crystal; space group; case; method; result
ThCr2Si2-type LaPd2As2; -; neutral Pd-on-La antisite defect, 25-atom cell; r2SCAN+rVV10; DOS near EF (about ±0.4 eV) 0.407 states/eV per atom
ScAlIn2O6; #146; -; PBEsol; calculated electronic band gap 2.8 eV